Simulation summary

r2SCAN meta-GGA predicts that Cd on Al's site in YAG (Y3Al5O12) (Ia-3d) (on the 16a site with 6 O neighbours at a mean 1.92 Å) has a minimum Cd–O interatomic distance in charge state 0 of 2.12 Å, a magnitude of the Cd displacement from its lattice site for defect charge 0 of 0.00 Å, a minimum Cd–O interatomic distance in charge state -1 of 2.22 Å and a magnitude of the Cd displacement from its lattice site for defect charge -1 of 0.00 Å.